Simulation summary

Formula & Space group & Functional & Remark & Magnetic moment per atom [μ_B/atom] \\
\hline
MnRu$_2$CoGe$_2$ & P3m1 & PBEsol & - & 0.67 \\
Fe$_3$PtCo & P4mm & PBEsol & doubtful & 2.04 \\